Computed values

PBEsol ΔSCF on r2SCAN+rVV10 geometries predicts that a C atom (bonded to H, 2 C and Mg; C-C 1.37 to 1.45 Å, C-Mg 2.52 Å; one of 2 alike) of intact adsorbed MgCp2 on bare Ge(100) in the p(2×2) buckled-dimer reconstruction (areal coverage of 0.78 per square nanometer) (remark: not checked against measurements; partly dissociated, with a bond stretched by over 18%; less sure, as electrons probably drifted into a level that the hole pulls down) has a C 1s binding energy shift relative to C bonded to H, 2 C and Mg in gas-phase MgCp2 of -0.90 eV.
PBEsol ΔSCF on r2SCAN+rVV10 geometries predicts that a surface Co atom (bonded to 9 Co, and to C of the adsorbate; level with the adsorbate-free surface's top heavy atom; one of 2 alike) beside intact adsorbed Mo(C6H6)2 on bare (0001)-oriented cobalt surface (areal coverage of 1.19 per square nanometer) (remark: its lab check passed, but had no case like this; partly dissociated, with a bond stretched by over 18%; about the mean of a spin-split line) has a cobalt 2p3/2 core-electron binding energy shift (ΔCEBE) from the same level in the substrate of -0.17 eV.
ωB97M-V/SMD//B3LYP-D4 with 12 explicit outer waters gives the aqueous-phase conversion of [Fe(H2O)6]³⁺ to [Fe(C6H9N3O2)(OH)(H2O)3]²⁺ by uptake of C6H8N3O2⁻ and loss of 2 H2O (ligand, in any protonation state: L-histidinate) (remark: this method missed its lab check; the method's mean absolute error on like measurements is 2.5 log units) a log10 of the stability constant at 25 °C of 13.0 and a standard molar Gibbs energy of reaction at 25 °C of -74.4 kJ/mol.
PBEsol on r2SCAN geometries gives an Al atom inserted into amorphous GeSe (total charge +3, EF halfway between the band edges, sample mean over cells with the metal at each cell's lowest-energy site) (remark: not checked against measurements; a learned potential made the glass) a formation energy in the Al-rich limit (bulk Al reference) of -0.19 eV and an E_sol vs. isolated Al atom of -4.00 eV.
HSE06 on r2SCAN geometries gives an O atom (neighbours Ga at 1.88 Å (which has 4 O), Ga at 1.90 Å (4 O), Ga at 1.93 Å (4 O); 3.81 Å from the defect) at an O vacancy (charge +2; the missing O was bonded to 3 Ga; nearest metals Ga at 1.7 Å, Ga at 2.1 Å, Ga at 2.2 Å, Ga at 2.5 Å and Ga at 3.3 Å) in amorphous oxide of In and Ga in the atomic ratio 1:5 (remark: such values missed their lab check; a learned potential made the glass) an electric quadrupole coupling constant C_Q of the O-17 nucleus of 4.73 MHz and an asymmetry parameter of the nuclear quadrupole interaction of 0.33.
HSE06 ΔSCF on r2SCAN+rVV10 geometries gives an N atom (in C4H12N2Sn; bonded to 2 C and Sn; one of 2 alike) of the adsorbed product of the step O-H* + O-Sn(NMe2)3* → (O)2Sn(NMe2)2* + HNMe2 (earlier: Sn(NMe2)4 binds at O-H and loses NMe2 as HNMe2) on amorphous InGaZnO4 with a surface OH density of 6.9 nm⁻² (areal coverage of 0.86 per square nanometer) (remark: its lab check passed, but had no case like this; one small patch, and a learned potential made the glass; the surface is metastable, as it has a lower form; the product may have lower forms) a N 1s BE (vs. E_vac of the adsorbate-free surface, one-point calibration to experiment) of 402.46 eV.
rev-vdW-DF2//r2SCAN+rVV10 gives the reaction H(surface) + 1/2 Br2(g) → Br(surface) + 1/2 H2(g) on 4H-SiC(000-1) with a full H monolayer on the surface C atoms, after 3.1 nm⁻² of the H have been replaced by Br (0.98 nm² supercell) (remark: r2SCAN+rVV10 missed its lab check on metals; on the hexagonally stacked one of this polytype's two terraces) a mean differential reaction energy over the range from zero to this coverage of -0.03 eV.
RPBE on r2SCAN geometries predicts that Pt interstitial migration in molybdenum nitride (MoN) in Pnma (axes b < c < a) (remark: not checked against measurements; the perfect host can distort, which makes this less sure) has a diffusion barrier along [010] of 2.82 eV, a barrier to migration parallel to the (100) plane of 3.12 eV, an upper bound on the 3D migration barrier of 3.42 eV, a solution energy at the highest saddle point, relative to bulk Pt of 10.14 eV, a relative energy of the true interstitial configuration, referenced to the most stable configuration with the atom on a host site of 1.56 eV and a migration barrier for purely interstitial diffusion, without occupying a host lattice site of 1.91 eV.
HISS predicts that a V_O–N complex near the a-Al2O3/bixbyite In2O3(001) interface (located in bixbyite-type In2O3 at a distance of 4.7 Å from interface 1) (remark: one site in one model; the defect moves or rebonds away from this site; includes a wider rearrangement of the stack; the same calculation in HSE06 missed its lab check) has a +4/+2 transition level above the VBM of bixbyite In2O3 of 2.00 eV.
r2SCAN on r2SCAN+rVV10 geometries predicts that a surface As atom (bonded to H and 3 In; 0.4 Å below the adsorbate-free surface's top heavy atom) beside the adsorbed product of the step H2S → SH* + H* (H2S dissociates at a bond to H) on clean InAs(110) surface (areal coverage of 0.64 per square nanometer) (remark: the product may have lower forms) has an atoms-in-molecules (AIM) charge on As in the ground state of -0.34 e and a Bader atomic charge q(As) in the core-hole final state, hole charge counted of -0.40 e.
rev-vdW-DF2 predicts that the reaction SiH4* + F* → SiH3* + HF* on Ru(0001) precovered with 11.8 F per nm² (1.02 nm² cell) (remark: this method missed its lab check on clean surfaces' barriers; an adsorbed state may be short-lived; the barrier may be too high, as the path starts above the reactants' lowest state; only an estimate, as no saddle converged) has an activation energy of the reverse reaction from the separately adsorbed products of 2.70 eV.
HSE06 on r2SCAN geometries predicts that an In atom (bonded to 5 O; to 6 O without the defect; 2.41 Å from the defect) at an O vacancy holding one H (charge +1; as H on metal; the missing O was bonded to 3 In; nearest metals In at 2.0 Å, In at 2.3 Å, In at 2.4 Å, In at 3.1 Å and In at 3.2 Å) in amorphous oxide of In and Zn in the atomic ratio 2:1 (remark: such values missed their lab check, which had only other elements; a learned potential made the glass; the structure isn't a minimum in HSE06) has a C_Q(¹¹⁵In) of -331 MHz.
HSE06 predicts that Lu on Hf's site next to Nb on Hf's site in monoclinic HfO2 in P21/c (charge +1, spin 1/2, about C1 symmetry, nucleus: Hf with 7 O at 2.03 to 2.29 Å, 2.14 Å from the atom with the most spin) (remark: the isotropic part lacks core polarization) has a ¹⁷⁷Hf Fermi contact hyperfine interaction of -18.1 MHz and a dipolar ¹⁷⁷Hf hyperfine coupling constant T (A∥ = a_iso + 2T) of -0.81 MHz.
r²SCAN predicts that Li_Ga in hexagonal GaN (charge -2, C3v symmetry, local vibrational mode: the highest of 7, mostly of atoms other than the defect's Li, 2-fold degenerate) (remark: may lie within the host's longitudinal optical band) has an ω_harm of 759 1/cm.
r²SCAN gives an H on metal at an O vacancy holding one H (charge -1; with two electrons trapped on metals) in amorphous oxide of In and Ga in the atomic ratio 1:1 (remark: such values missed their lab check, which had only other elements; a learned potential made the glass; some sites may ionize in a larger cell; some sites aren't minima in HSE06; some sites include a lasting rearrangement of the glass; most sites are probably less stable than at charge +1) an average absolute value of C_Q(²H) across 33 sites of 0.066 MHz, a min abs(C_Q) for ²H over 33 sites of 0.042 MHz, a ²H quadrupole coupling e²qQ/h (C_Q), largest magnitude among 33 sites of 0.093 MHz, a variability (1 SD) in the magnitude of the ²H QCC (C_Q) across 33 sites of 0.016 MHz, a size of the quadrupole coupling C_Q of ²H, mean over the 3 sites where it's bonded to 1 Ga of 0.078 MHz and a size of the quadrupole coupling C_Q of ²H, mean over the 6 sites where it's bonded to 1 In of 0.051 MHz.
harmonic transition-state theory on optB88-vdW//rev-vdW-DF2 gives *RuO3(OH) + *H → *RuO3 + *H2O on the mixed Al/Ru-terminated RuAl(110) surface (remark: the same calculation in rev-vdW-DF2 missed its lab check on barriers; the saddle is only one stage's, and another may be higher; DFT didn't follow the whole path) a log10 of the forward rate constant in site⁻¹ s⁻¹ at 200 °C and unit coverages of -2.6, a log10 of the forward rate constant in site⁻¹ s⁻¹ at 300 °C and unit coverages of 0.0, a log10 of the forward rate constant in site⁻¹ s⁻¹ at 400 °C and unit coverages of 1.8 and a log10 of the backward rate constant in site⁻¹ s⁻¹ at 300 °C and unit coverages of 6.6.
G0W0@ωB97X-D3(BJ)//ωB97X-D3(BJ) predicts that gaseous Hf(CH2SiMe3)Cl3 (name: trichloro(trimethylsilylmethyl)hafnium) (remark: not checked against measurements) has a binding energy of the occupied level numbered 13 from the HOMO, degenerate sets counted once of 15.8 eV, a binding energy of the occupied level numbered 14 from the HOMO, degenerate sets counted once of 21.4 eV, a binding energy of the occupied level numbered 15 from the HOMO, degenerate sets counted once of 22.2 eV, a binding energy of the occupied level numbered 16 from the HOMO, degenerate sets counted once of 23.2 eV and a binding energy of the occupied level numbered 17 from the HOMO, degenerate sets counted once of 24.6 eV.
harmonic transition-state theory on RPBE//rev-vdW-DF2 predicts that the reaction cyclo[CH(SiI2)CHCHCHCH]* → cyclo[CH(SiI)CHCHCHCH]* + I* on Ni/Si-terminated NiSi(010) (axes b < a < c) has a log10 of the backward rate constant in site⁻¹ s⁻¹ at 300 °C and unit coverages of 7.7.
transition-state theory on HSE06-D3(BJ)//r2SCAN+rVV10 predicts that the reaction N-Zr(C5H5)(NMe2)2* + NH3 + NH3 → N-Zr(C5H5)(NH2)(NMe2)* + HNMe2 + NH3 (co-reactant's ligand exchange; following N-H* + ZrCp(NMe2)3 → N-Zr(C5H5)(NMe2)2* + HNMe2; the grafted Zr is bonded to one NH of the surface) on β-Si3N4(0001) surface with 6.0 NH2/nm² and 6.0 NH/nm² (cell area 1.50 nm²) (remark: r2SCAN+rVV10 missed its lab check on barriers; the products lie above the transition state) has a common logarithm of the rate coefficient in s⁻¹ for reaction from the adsorbed state at T = 100 °C of 3.1, a common logarithm of the rate coefficient in s⁻¹ for reaction from the adsorbed state at T = 200 °C of 4.9, a common logarithm of the rate coefficient in s⁻¹ for reaction from the adsorbed state at T = 300 °C of 6.0 and a common logarithm of the rate coefficient in s⁻¹ for reaction from the adsorbed state at T = 400 °C of 6.8.
rev-vdW-DF2//r2SCAN+rVV10 gives the ligand transfer F* + AlCl(CH3)2 → Cl* + AlF(CH3)2, which hands Cl to the added Zr atom (originally bonded to 6 F; already with 1 Cl in place of as many F) on β-ZrF4(100) with one added ZrF4 unit (1.54 nm² cell) (remark: r2SCAN+rVV10 missed its lab check on barriers; a lower path may exist; a more strongly bound state lies off this path) an overall barrier including desorption (largest rise from any state to a later one) of 1.63 eV.
HSE06 predicts that N on O's site next to N on O's site in cubic Y2O3 in Ia-3 (charge -1, spin 1/2, about C2 symmetry, nucleus: O with 4 Y at 2.25 to 2.37 Å, 2.97 Å from the atom with the most spin, mean of 2 alike) (remark: this charge is never the stable one) has a ¹⁷O A-tensor eigenvalue of smallest magnitude of 0.04 MHz, a ¹⁷O principal hyperfine coupling constant (middle by magnitude) of 0.13 MHz, a ¹⁷O principal hyperfine coupling constant (largest in magnitude) of -3.84 MHz and a core-polarization contribution to the ¹⁷O isotropic hyperfine coupling constant of 0.90 MHz.
HSE06 on r2SCAN geometries predicts that an O atom (bonded to 4 In; 2.98 Å from the defect) at interstitial H (charge -1; as a hydroxyl; nearest metals In at 2.5 Å, Ga at 2.7 Å, In at 2.8 Å, In at 2.8 Å and In at 3.1 Å) in amorphous oxide of In and Ga in the atomic ratio 3:1 (remark: such values missed their lab check; a learned potential made the glass; metals trap two of the electrons, and in HSE06 such forms are almost never as stable as charge +1) has an electric quadrupole coupling constant C_Q of the O-17 nucleus of 2.72 MHz.
r2SCAN+rVV10//rev-vdW-DF2 gives the dissociation of adsorbed HI into adsorbed H and I on Rh(111) with 7.0 preadsorbed Cl atoms per nm² (supercell area of 1.01 nm²) (remark: the same calculation in rev-vdW-DF2 missed its lab check on clean surfaces' barriers; any barrier to entering the layer is left out; the slab's lower magnetic state isn't used) an apparent activation energy relative to the gas-phase reactant of -0.23 eV.
ωB97M-V//ωB97X-D3(BJ) gives the protolytic elimination of HN(CH3)2 from SiH3N(CH3)2 + CH3CH2OH to form SiH3OCH2CH3 in the gas phase (remark: this method missed its lab check on activation energies) an enthalpy of the singlet transition state relative to the separated reactants at 298 K of 51.2 kJ/mol.
RPBE//rev-vdW-DF2 predicts that PF3 adsorbed on Ru/Si-terminated CsCl-type RuSi(110) precovered with 12.3 Si per nm² (supercell area of 0.97 nm²) (remark: the same calculation in rev-vdW-DF2 missed its lab check on clean surfaces) has an adsorption energy, with more negative values meaning stronger binding of 0.31 eV and an adsorption energy difference from the bare surface (positive if weaker) of 1.28 eV.
G0W0@ωB97X-D3(BJ)//ωB97X-D3(BJ) predicts that gaseous AsO2F (name: fluorodioxoarsenic) (remark: not checked against measurements) has a binding energy of the occupied level numbered 7 from the HOMO, degenerate sets counted once of 20.8 eV, a binding energy of the occupied level numbered 8 from the HOMO, degenerate sets counted once of 30.8 eV, a binding energy of the occupied level numbered 9 from the HOMO, degenerate sets counted once of 31.9 eV and a binding energy of the occupied level numbered 10 from the HOMO, degenerate sets counted once of 38.6 eV.
ωB97X-D3(BJ) predicts that the product complex of the gas-phase protolysis Nb((CH3)3CN)(N(CH3)2)3 + H2O2 → Nb((CH3)3CN)(N(CH3)2)2(OOH) + HN(CH3)2 (S = 0) has an entropy change from the isolated reactants at 298 K and 1 bar of -162.5 J/(mol K), a r(N–H) for the extra bond linking the two reactants of 1.66 Å, a N-H MBO (additional reactant–reactant bond) of 0.15 and a Hirshfeld charge of the first reactant fragment of 0.20 e.
harmonic transition-state theory on RPBE//rev-vdW-DF2 gives the reaction Cu(iPr-amd)* → Cu(CH3CH(CH2)NC(CH3)NCH(CH3)CH3)* + H* on Al-terminated θ-CuAl2(001) precovered with 5.5 C2H5 per nm² (1.83 nm² cell, iPr-amd: N,N'-diisopropylacetamidinate) (remark: the surface itself rearranges; the layer rearranges into a higher form than its reference, and a lower one may exist; may be too fast, as any rise to the separated fragments isn't counted) a log10(reaction probability per collision from the gas) at 300 °C, site blocking by the layer ignored of -35.8.
HSE06 predicts that interstitial hydrogen close to the interface of o-HfO2(100) with amorphous SiO2 (6.4 Å deep in the amorphous SiO2 measured from interface #1, number of bonds: 1 to O for charge +1 e, 1 to Si for charge -1 e) (remark: one site in one model; its depth differs with its charge; this method missed its lab check) has a defect charge transition energy (+1/-1) above the valence band edge of orthorhombic HfO2 of 4.23 eV, a (+1/-1) transition level below the conduction band minimum of orthorhombic HfO2 of 1.80 eV, an ε(+1/-1) − E_VBM, a-SiO2 of 4.69 eV and a trap depth below the conduction band of amorphous SiO2, +1/-1 transition of 2.78 eV.
transition-state theory with Eckart tunneling on r2SCAN-D4//ωB97X-D3(BJ) predicts that the gas-phase reaction MoH2Cp2 + cyclo[NHSiH2NHSiH2] → MoH(cyclo[NSiH2NHSiH2])Cp2 + H2 (second reactant: a molecular model of a silazane ring of two Si; surface modeled: silicon nitride) (remark: not checked against measurements; a structure keeps a stray imaginary mode) has a log10 k_HPL at 100 °C (k in cm³/molecule/s) of -44.5, a log10 k_HPL at 200 °C (k in cm³/molecule/s) of -38.3, a log10 k_HPL at 300 °C (k in cm³/molecule/s) of -34.2 and a log10 k_HPL at 400 °C (k in cm³/molecule/s) of -31.3.
HSE06 predicts that the As_Ga-V_Ga complex in cubic GaAs (charge -2, spin 1/2, about Cs symmetry, nucleus: As with 3 Ga at 2.43 to 2.44 Å, 7.84 Å from the atom with the most spin) (remark: the isotropic part lacks core polarization; in a test radical the isotropic part was over 25% off the all-electron value) has an arsenic-75 hyperfine tensor eigenvalue with the smallest absolute value of 84.7 MHz, a ⁷⁵As hyperfine principal component A2 (ordered by magnitude) of 86.4 MHz and a ⁷⁵As hyperfine principal component Azz (largest in magnitude) of 98.3 MHz.
r2SCAN+rVV10 gives the reaction PH2C(CH3)3(g) → PHC(CH3)3* + H* (dissociative adsorption; PHC(CH3)3 goes to the Al atom and H to the As atom) at two bonded surface atoms (bare Al and bare As) on clean (110)-oriented AlAs surface (cell area 1.36 nm²) a transition-state shift in the cell's outward dipole with respect to the surface before the reaction step of 0.31 e Å, a transition-state Hirshfeld charge of the reacting arsenic atom of -0.17 e, a transition-state Hirshfeld charge of the reacting aluminum atom of 0.19 e, a transition-state Hirshfeld charge of the reacting phosphorus atom of 0.05 e, a transition-state Hirshfeld charge of the reacting hydrogen atom of -0.01 e and a product-state change in the outward cell dipole, referenced to the surface before the step of 0.04 e Å.